We ran r2SCAN on hexagonal Ti3RhIr2Ga3 (P-62m) and found that its mean atoms-in-molecules (AIM) charge on Ti is 1.49 e, its mean atoms-in-molecules (AIM) charge on Rh is -1.18 e, its mean atoms-in-molecules (AIM) charge on Ir is -1.78 e and its mean atoms-in-molecules (AIM) charge on Ga is 0.10 e.